We ran HSE06 on Mo2O3 in R-3c (temperature: 300) and found that its four-phonon contribution to the total scattering rate of heat-carrying phonons at room temperature (HSE06) is 12 % and its Λ_50 at room temperature (phonon BTE, HSE06) is 22.1 nm.